| Compound | Space group | Theory | Remark | net spin moment [Bohr magnetons per atom] |
|---|---|---|---|---|
| Co3Ga3O8 | P4332 | DFT-r2SCAN | - | 0.00 |
| tetragonal Ta₃Nb₆H₅O₇ | P4/mmm, no. 123 | DFT-r2SCAN | - | 0.00 |
| LiMo2N3 | R-3m | DFT-PBEsol | - | 0.00 |
| monoclinic AgBi₂Cu₃O₇ | P2/m, no. 10 | DFT-HSE06 | the magnetic order is undecided | 0.05 |
| orthorhombic Rb₂AgInSb₂ | Ibam, no. 72 | r2SCAN+rVV10 | - | 0.00 |
| KHgSb | P63/mmc | r2SCAN+rVV10 | - | 0.00 |
| MgSc2S4 | Fd-3m | r2SCAN+rVV10 | - | 0.00 |
| cubic MgSc₂O₄ | Fd3̄m, no. 227 | DFT-r2SCAN | - | 0.00 |
| α-NF₃ | - | rev-vdW-DF2 | - | 0.00 |
| orthorhombic Pb₂ZrO₆ | Cmmm, no. 65 | DFT-HSE06 | - | 0.00 |
| rhombohedral CaSc₃O₄ | R3̄m, no. 166 | DFT-r2SCAN | - | 0.00 |
| ScRuNOF6 | Ima2 | optB86b-vdW | - | 0.00 |
| AgBiOS | P4/nmm | r2SCAN+rVV10 | - | 0.00 |
| rhombohedral Ca₃Sc₄O₈ | R3̄m, no. 166 | DFT-r2SCAN | - | 0.00 |
| tetragonal Sc₂FeC₂ | I4/mmm, no. 139 | DFT-r2SCAN | - | 0.00 |
| tetragonal Ta₃WSe₂ | P4mm, no. 99 | DFT-r2SCAN | - | 0.00 |